| crystal | space group | case | method | remark | result |
|---|---|---|---|---|---|
| slab model of the antipolar orthorhombic Pbca Hf0.5Zr0.5O2 (011) surface (free-standing, 5 cation layers) | - | indexed on a 10.0 × 5.2 × 5.1 Å cell, Hf and Zr in alternate planes, bare | r2SCAN+rVV10 | not checked against measurements; it may have no barrier to the lower form; only metastable; the k-mesh can miss a band edge | electron affinity from the bulk band edge for the surface with the higher vacuum level 2.64 eV; electron affinity measured from the bulk EC to the lower of the two surface vacuum levels 2.07 eV |
| zinc-blende GaP | F-43m | interstitial P, charge +1, Cs symmetry | r2SCAN | further local modes may be missing | ⟨d(P–P)⟩ over 2 P neighbors of the defect P (64-site cell, single k-point) 2.193 Å; total magnetic moment (spin contribution) 0 Bohr magnetons |
| the gas-phase dissociation BF3(py)⁺ (in loosely held pieces) → BF3 + pyridine⁺ | - | py: pyridine | ωB97M-V//ωB97X-D3(BJ) | not checked against measurements | dissociation energy (T = 0 K) 0.13 eV |
| hydroxylated monoclinic HfO2(-111), with 2.3 terminal OH and 2.3 bridging OH per nm² | - | reaction (O)2Hf(NEtMe)2* + H2O → (O)2Hf(NEtMe)(OH)* + HNEtMe (co-reactant's ligand exchange; following O-H* + Hf(NEtMe)4 → O-Hf(NEtMe)3* + HNEtMe and then O-H* + O-Hf(NEtMe)3* → (O)2Hf(NEtMe)2* + HNEtMe; the grafted Hf is bonded to three O of the surface), 1.31 nm² cell | ωB97M-V//r2SCAN+rVV10 | r2SCAN+rVV10 missed its lab check on barriers | activation energy from the adsorbed state 0.92 eV; energy of the transition state above the separated reactants -0.39 eV; reverse reaction barrier relative to the adsorbed product state 0.85 eV; max(Ej − Ei) over all states i and later states j of the reaction path, including the desorbed state 1.54 eV |
| KNbO3 in its perovskite form | - | (001) film at 0% biaxial strain, space group R3m, pseudocubic axes a ≤ b, single domain at 0 K and fixed strain | LDA | the same calculation in r2SCAN+rVV10 missed its lab check; the cell is polar, so this may be a frozen ferroelectric's response | Tr(ε_static)/3 78.9; static dielectric constant perpendicular to the film 77.3; static κ along the a axis 79.8; b-axis static dielectric constant 79.8; total (ionic + electronic) dielectric constant in the c direction 77.3 |
| Ru(0001) with 1 ML of H in fcc sites | - | C atom (in C10H31N5Ta, which has no bond to the surface; bonded to 3 H and N; one of 10 alike) of reacted Ta(NMe2)5 (turned into C10H31N5Ta (with H from the slab, with no bond to the surface)), coverage 0.99 per nm² | r2SCAN on r2SCAN+rVV10 geometries | other products may be lower; the hole is probably overscreened in this small cell; a charge-transfer final state, so the main line may lie higher | final-state Bader charge of C, including the core-hole charge -0.78 e; Bader electron gain ΔN of the adsorbate in response to core ionization (overestimates the transferred charge) 0.66 |
| AlN:Mg,Zr (4.17 and 4.17 cat%, respectively), layered hexagonal structure with the layers fixed flat | - | stress-free, one quasi-random Al44Mg2Zr2N48 cell | PBEsol | the same calculation in HSE06 missed its lab check | calculated band gap (counting any defect levels) 2.70 eV |
| wurtzite GaN alloyed with Sc at 41.7% of cation sites, with Sc filling contiguous (0001) planes in turn | - | stress-free, Ga28Sc20N48 cell, single domain | LDA | the same calculation in r2SCAN+rVV10 missed its lab check | piezoelectric strain coefficient d33 7.4 pm/V; piezoelectric strain coefficient d31 -3.2 pm/V; piezoelectric strain coefficient d15 -6.0 pm/V; effective piezoelectric coefficient d33,f of a clamped film along c 4.33 pm/V |
| Hf(NEtMe)4 adsorbed on bare AlN(10-10) | - | coverage 0.59 per nm², intact | r2SCAN+rVV10 | partly dissociated, with a bond stretched by over 18%; at best metastable, as a reacted form is lower in r2SCAN+rVV10 | energy cost of deforming the surface to its adsorbed geometry 1.88 eV; deformation energy of the adsorbate 5.76 eV; adsorbate-surface interaction energy relative to the deformed fragments -13.04 eV; nonlocal correlation contribution to the adsorption energy (dispersion) -1.28 eV |
| the gas-phase dissociative electron attachment e⁻ + MoOF4 → MoOF3⁻ + F | - | - | r2SCAN-D4//ωB97X-D3(BJ) | not checked against measurements | thermochemical reaction threshold ΔE(0 K) 2.64 eV |
| gas-phase reaction Pb(OtBu)2 → Pb(OH)(OtBu) + Me2C=CH2 | - | - | PBE0-D3(BJ) | not checked against measurements | reaction enthalpy ΔHr at T = 298 K 63.7 kJ mol⁻¹; molar reaction entropy Δ_rS_m at 298 K and 1 bar 188 J/(mol K) |
| hydroxylated (-111) face of monoclinic-phase ZrO2 bearing 4.5 bridging OH groups per square nanometer | - | C atom (in C6H5S; bonded to 2 C and S) of reacted PhSH (split into C6H5S (on Zr) and H (on O)), coverage 0.75 per nm² | r2SCAN ΔSCF on r2SCAN+rVV10 geometries | its lab check passed, but had no case like this; other products may be lower | BE(C 1s) relative to E_vac of the surface prior to adsorption (single-line experimental calibration) 289.52 eV |